| Crystal | Space group | Case | Theory | Remark | Result | measured |
|---|---|---|---|---|---|---|
| CoW4Nb5 | P4/mmm | +1.5% equibiaxial strain in (100) | DFT (r2SCAN) | not the ground state; doubtful | average DOS within approximately ±0.2 eV of the Fermi level 0.712 states/eV per atom; strain energy 9.305 meV/atom; direction-averaged in-plane stress σ_ip (positive for tension) 5.729 GPa | - |
| AlCuTe2 | I-42d | +1.6% uniaxial deformation along [100], cell otherwise fixed | DFT-PBEsol | - | harmonic average of the effective mass of holes over crystal directions 0.235 m_0; strain energy 1.598 meV/atom; uniaxial tensile stress (negative in compression) 1.242 GPa | - |
| Y6FeAs2 | P-62m | - | PBEsol+DMFT | - | largest long-lived d-shell local moment in the paramagnetic state 0.402 μ_B; maximum short-time (τ = 0) d-shell moment 1.879 μ_B; quasiparticle mass renormalisation 1.085 | - |
| CoInNi4 | Pm | - | DFT-PBEsol | - | volume per atom 11.9 Å^3/atom | - |
| W4Ir2PtAg | Pmm2 | +1% biaxial strain in the (001) plane, other dimensions held | vdW-DF-cx | - | average DOS within approximately ±0.2 eV of the Fermi level 0.544 states/eV per atom | - |
| Pt2TiS5Se | Cm | ε_[100] = +1.5%, uniaxial | r2SCAN+D3(BJ) | - | strain energy 0.229 meV/atom; uniaxial tensile stress (negative in compression) 0.351 GPa | - |
| YIr2In | P63/mmc | - | MACE-MPA-0 (machine-learned potential) | without LO-TO splitting | ω_max(Γ) 155 1/cm | - |
| C6Al2Cl10N2S4 | P-1 | at 2 GPa | HSE06+D3(BJ) | doubtful | CBM effective mass 2.05 m_0 | - |
| PdNi | Pmma | under 9 GPa pressure | DFT-PBEsol | - | average DOS within approximately ±0.4 eV of the Fermi level 1.597 states/eV per atom; spin polarization around the Fermi energy -57.59 %; maximum spin magnetic moment on a single atom 0.749 μ_B | - |
| NiCoFe14 | I4/mmm | +1% equibiaxial strain in (001) | MACE-MPA-0 (machine-learned potential) | - | strain energy 1.891 meV/atom; direction-averaged in-plane stress σ_ip (positive for tension) 2.563 GPa | - |
| cinnabar HgTe | - | - | DFT (LDA) | - | calculated band-gap energy 0.36 eV | HgTe (zincblende, F-43m): band gap 0.0 eV (298 K, zero-gap, direct) |
| RbMgBiCl6 | P312 | at 4.5 GPa | hybrid DFT (HSE06) | - | volumetric change -18.23 % | - |
| Cd2PdK2Cl8 | C2/m | - | hybrid DFT (HSE06) | - | calculated lowest direct band-gap energy E_dir 3.416 eV; harmonic average of the effective mass of holes over crystal directions 1.970 m_0 | - |
| CrW4NbTiTa | R-3m | ordered R-3m structure with 100% unlike-atom pairs | DFT-PBEsol | - | incompressibility 248 GPa | - |
| Mg6CuGa | Amm2 | +1.5% shear strain between [100] and [010] | MACE-MPA-0 (machine-learned potential) | - | strain energy 0.338 meV/atom; τ_shear 0.358 GPa | - |
| CuCoO4 | I41md | under 12 GPa pressure | HSE03 | - | net magnetic moment μ 0.35 μB/atom | - |
| GaHg2CuSe3S | Cm | ordered Cm structure with 50% unlike-atom pairs | MACE-MPA-0 (machine-learned potential) | - | volume per atom 25.6 Å^3/atom | - |
| C28H15N5 | P-1 | under 2 GPa pressure | optB86b-vdW | - | average DOS within approximately ±0.4 eV of the Fermi level 0.095 states/eV per atom | - |
| C10H2CuF12O4 | P-1 | under 1 GPa pressure | DFT (LDA) | - | net magnetic moment μ 0.03 μB/atom | - |
| BaTiAs2 | P63/mmc | - | DFT (LDA) | doubtful: it includes the strain energy of another functional's geometry | ΔH_f -1.00 eV/atom | - |
| HgAgF5 | Immm | - | SevenNet-0 (machine-learned potential) | doubtful: it relaxed to a cell whose proportions differ from the given one's by over 8%; without LO-TO splitting | ω_max(Γ) 544 1/cm | - |
| InCu3AuAg | P3m1 | - | hybrid DFT (HSE06) | - | calculated band-gap energy 0.00 eV | - |
| ZnCdTe2 | Pna21 | -3.6% uniaxial deformation along [001], cell otherwise fixed | DFT (r2SCAN) | - | harmonic average of the effective mass of holes over crystal directions 0.242 m_0; strain energy 11.89 meV/atom; uniaxial tensile stress (negative in compression) -3.235 GPa | - |
| PbW3Ta2 | Cmmm | - | PET-OMAD-S (machine-learned potential) | - | incompressibility 214 GPa | - |